DFT-PBEsol predicts that Fe replacing Mo in Mo2C (P-31m) (1 in every 18 substituted) has a ΔE_sub of 0.75 eV.
PET-OMAD-S (machine-learned potential) gives Hf substituting for Zr in ZrAu2Al (Fm-3m) (1 in 8) a ΔE_sub of 0.15 eV.